Crystal, Space group, Case, Theory, Remark, Result, measured
MgBi2SnO6, "R3, #146", -, MACE-MPA-0 (machine-learned potential), -, stiffness matrix element C44 37.28 GPa; Poisson's ratio νH in the Hill approximation 0.302; longitudinal sound speed in the polycrystalline material 4.182 km s⁻¹; S-wave velocity of the polycrystalline material 2.226 km s⁻¹; Debye temperature ΘD from the average sound velocity 308.8 K, -
ordered In0.5Ga0.5S, "P63mc, #186", -, PET-OMat-S+D3(BJ) (machine-learned potential), -, stiffness matrix element C44 8.23 GPa; Poisson's ratio νH in the Hill approximation 0.282, -
Nb5P6, "P63/mcm, #193", -, PET-OMat-S (machine-learned potential), -, stiffness matrix element C44 76.84 GPa; Poisson's ratio νH in the Hill approximation 0.297; longitudinal sound speed in the polycrystalline material 5.750 km s⁻¹; S-wave velocity of the polycrystalline material 3.091 km s⁻¹; Debye temperature ΘD from the average sound velocity 398.0 K, -
Pd3Ni5Ge2Si2, "P3m1, #156", -, PET-OMat-S (machine-learned potential), -, stiffness matrix element C44 45.85 GPa; Poisson's ratio νH in the Hill approximation 0.377; longitudinal sound speed in the polycrystalline material 4.483 km s⁻¹; S-wave velocity of the polycrystalline material 1.992 km s⁻¹; Debye temperature ΘD from the average sound velocity 284.2 K, -
PtIn2, "I4/mcm, #140", on the lattice of PtTl2, r2SCAN, -, stiffness matrix element C44 10.99 GPa; Poisson's ratio νH in the Hill approximation 0.325; longitudinal sound speed in the polycrystalline material 2.833 km s⁻¹; S-wave velocity of the polycrystalline material 1.444 km s⁻¹; Debye temperature ΘD from the average sound velocity 170.4 K, -
NiO, "R-3m, #166", -, PBEsol, doubtful, stiffness matrix element C44 100.7 GPa; Poisson's ratio νH in the Hill approximation 0.358; longitudinal sound speed in the polycrystalline material 6.885 km s⁻¹; S-wave velocity of the polycrystalline material 3.237 km s⁻¹; Debye temperature ΘD from the average sound velocity 526.7 K, "Poisson's ratio = 0.278 (trigonal, single crystal, 296 K, Hill average from single-crystal constants, ultrasonic pulse), longitudinal speed of sound = 6.58 km/s (trigonal, single crystal, 296 K, Hill average from single-crystal constants, ultrasonic pulse), transverse speed of sound = 3.614 km/s (trigonal, single crystal, 300 K, Hill average from single-crystal constants, ultrasonic pulse), Debye temperature = 571.8 K (trigonal, single crystal, 300 K, from elastic constants, ultrasonic pulse)"
TiMoCo6, "P-6m2, #187", -, MACE-MPA-0 (machine-learned potential), -, stiffness matrix element C44 69.71 GPa; Poisson's ratio νH in the Hill approximation 0.301; longitudinal sound speed in the polycrystalline material 5.980 km s⁻¹; S-wave velocity of the polycrystalline material 3.190 km s⁻¹; Debye temperature ΘD from the average sound velocity 468.0 K, -
MgPbZnS3, "P3m1, #156", -, PET-MAD-S 1.6 (machine-learned potential), -, stiffness matrix element C44 27.41 GPa; Poisson's ratio νH in the Hill approximation 0.410; longitudinal sound speed in the polycrystalline material 4.153 km s⁻¹; S-wave velocity of the polycrystalline material 1.624 km s⁻¹; Debye temperature ΘD from the average sound velocity 202.2 K, -